Simulation summary

B3LYP-D4/C-PCM predicts that the first transition state in the aqueous cleavage of the Si-Si bond of SiF3-SiH3 (a cluster model of silicon) by acid hydrolysis with H3O⁺ (3 further explicit waters, etchant at 1 mol/L, associative path; at this point: Si-O forms and H transfer) has an interatomic distance r(Si-Si) for the bond to the departing group of 2.345 Å, a magnitude of the imaginary vibrational frequency of 179 1/cm, an interatomic distance r(Si-O) for the developing bond of 2.310 Å and an entering group–reaction centre–leaving group angle of 178 degrees. B3LYP-D4/C-PCM gives the second transition state in the aqueous cleavage of the Si-Si bond of Si(OH)F-Si on an edge of a ten-atom cage cut from silicon and capped with H, as on a (100) face (a cluster model of silicon) by acid hydrolysis with H3O⁺ (3 further explicit waters, etchant at 1 mol/L, associative path; at this point: H transfer) an interatomic distance r(Si-Si) for the bond to the departing group of 2.449 Å and a magnitude of the imaginary vibrational frequency of 295 1/cm. B3LYP-D4/C-PCM predicts that the second intermediate in the aqueous cleavage of the Si-Si bond of SiH(OSiH3)2-SiH3 (a cluster model of silicon's native oxide) by water (helped by NH3) (3 further explicit waters, etchant at 1 mol/L, associative path; at this point: with the bond broken and a new group on the center) has an interatomic distance r(Si-Si) for the bond to the departing group of 4.171 Å. B3LYP-D4/C-PCM gives the intermediate in the aqueous oxidation of the Si-Si bond of SiH(NH2)2-SiH3 (a cluster model of silicon-rich nitride) by H2O2 (3 further explicit waters, etchant at 1 mol/L, multistep oxidation; at this point: adduct) an interatomic distance r(Si-Si) for the bond to the departing group of 2.359 Å, a new Si–O bond length of 1.810 Å and a bond angle between the newly attached and departing groups of 97 degrees. B3LYP-D4/C-PCM predicts that the first intermediate in the aqueous cleavage of the Si-Si bond of SiH2F-SiH3 (a cluster model of silicon) by water (helped by H3PO4) (3 further explicit waters, etchant at 1 mol/L, associative path; at this point: adduct) has an interatomic distance r(Si-Si) for the bond to the departing group of 2.452 Å, a new Si–O bond length of 1.731 Å and a bond angle between the newly attached and departing groups of 95 degrees. B3LYP-D4/C-PCM gives the second intermediate in the aqueous cleavage of the Si-Si bond of SiH(OH)-Si on an edge of a ten-atom cage cut from silicon and capped with H, as on a (100) face (a cluster model of silicon) by water (helped by H3PO4) (3 further explicit waters, etchant at 1 mol/L, associative path; at this point: with the bond broken and a new group on the center) an interatomic distance r(Si-Si) for the bond to the departing group of 4.242 Å.